RPBE on rescaled r²SCAN geometries predicts that interstitial Cl (Cl$_{i}$) in tetragonal AlTi [P4/mmm, no. 123] (P_Cl$_{2}$ = 1 bar, solid solution only, compounds not considered) (remark: not checked against measurements; run without spin, though r2SCAN would give the crystal moments) has a log₁₀ c$_{eq}$ (dissolved Cl atoms per host atom, T = 100 °C) of -36.6, a log₁₀ c$_{eq}$ (dissolved Cl atoms per host atom, T = 400 °C) of -22.5 and a log₁₀ c$_{eq}$ (dissolved Cl atoms per host atom, T = 800 °C) of -15.9. PBEsol on rescaled r²SCAN geometries gives the bound vacancy–chlorine pair in cubic Nb [Im$\bar{3}$m, no. 229] (vacancies in thermal equilibrium, HCl and H$_{2}$ partial pressures of 1 bar each, neglecting compound formation) (remark: not checked against measurements) a log₁₀ c$_{eq}$ (dissolved Cl atoms per host atom, T = 100 °C) of -28.7, a log₁₀ c$_{eq}$ (dissolved Cl atoms per host atom, T = 400 °C) of -17.6 and a log₁₀ c$_{eq}$ (dissolved Cl atoms per host atom, T = 800 °C) of -12.4. r²SCAN predicts that interstitial Cl (Cl$_{i}$) in cubic Ag [Fm$\bar{3}$m, no. 225] (p(HCl) = p(H$_{2}$) = 1 bar, assuming no compound formation) (remark: not checked against measurements) has a log₁₀ c$_{eq}$ (dissolved Cl atoms per host atom, T = 100 °C) of -45.7, a log₁₀ c$_{eq}$ (dissolved Cl atoms per host atom, T = 400 °C) of -27.5 and a log₁₀ c$_{eq}$ (dissolved Cl atoms per host atom, T = 800 °C) of -19.0. r²SCAN+rVV10 on rescaled r²SCAN geometries gives interstitial Cl (Cl$_{i}$) in hexagonal TaB$_{2}$ [P6/mmm, no. 191] (p(HCl) = p(H$_{2}$) = 1 bar, assuming no compound formation) (remark: not checked against measurements; the real crystal is probably full of vacancies, unlike this ideal one; the small cell strains the interstitial, raising its energy) a log₁₀ c$_{eq}$ (dissolved Cl atoms per host atom, T = 100 °C) of -168.1, a log₁₀ c$_{eq}$ (dissolved Cl atoms per host atom, T = 400 °C) of -95.7 and a log₁₀ c$_{eq}$ (dissolved Cl atoms per host atom, T = 800 °C) of -62.0.